{"compound": "hexagonal La2O3", "space_group": "P-3m1", "system": "interstitial H next to interstitial O, charge 0, spin 1/2, about Cs symmetry, nucleus: La with 8 O at 2.34 to 3.02 Å, 2.39 Å from the atom with the most spin", "method": "PBEsol on HSE06 geometries", "remark": "this charge is never the stable one; the isotropic part lacks core polarization", "A_iso(¹³⁹La) [MHz]": -14.9, "lanthanum-139 axial hyperfine parameter b (with A∥ = a + 2b) [MHz]": -0.25}